According to vdW-DF2, HexSH adsorbed on bare θ-TaN(0001), ending in Ta (coverage 1.12 × 10¹⁴ cm⁻², molecular state) (remark: the surface is metastable, as it has a lower form; at best metastable, as a reacted form is lower in r2SCAN+rVV10) has a d_min(S_ads-Ta_surf) of 2.54 Å.